Computed values

Compound & Symmetry & System & Functional & Result \\
\hline
Ca2ScSbO6 & P21/c & Pr on Ca's site & r2SCAN with HSE06 band edges & unpaired electron count excluding 4f shells at charge +1 0.00; unpaired electron count excluding 4f shells at charge 0 1; unpaired electron count excluding 4f shells at charge -1 0.00 \\
Ba$_3$Gd$_2$O$_7$(101) & I4/mmm & terminated by a half layer of Ba over O & r2SCAN & surface energy σ 0.7 J/m² \\